Computed values

1. m-HfO2, N_O-N_O complex, most stable configuration of each charge state: HSE06 (remark: not checked against measurements) strain derivative of the defect formation energy, dE_f/dε, for biaxial tension in the (001) plane, q = +4, EF at the VBM -82 meV/%, strain coefficient of the formation energy for uniaxial stress along [100], tension positive, charge state q = +4, EF = VBM 53 meV/%